DFT-HSE06 predicts that the (100) facet of barium silver aluminum selenide (BaAg₂AlSe₄) in I222 (t_film = 10.4 Å) (remark: doubtful: a label or description may not fit the structure that was computed) has a DOS near EF (about ±0.2 eV) of 0.324 states/eV per atom.